Simulation summary

We ran PBEsol on C at the N position (site 1 of 2) in B4N2AsP [No. 1] (with 12.5% carbon) and found that its density of states within about 0.4 eV of the Fermi level is 0.108 states/eV per atom. We ran r2SCAN on PbSnSSe [P3m1] (remark: doubtful: the average over energy may be far from the value at the Fermi level itself, and can even change the other way) and found that its density of states within about 0.4 eV of the Fermi level is 0.044 states/eV per atom. When W at the Zr position in ordered Zr0.5Ti0.5N [No. 166] (with 25% tungsten) is calculated with PBE, the density of states within about 0.4 eV of the Fermi level is 0.413 states/eV per atom. We ran TPSS on Mg2Ag [No. 139] (remark: doubtful) and found that its density of states within about 0.4 eV of the Fermi level is 0.220 states/eV per atom.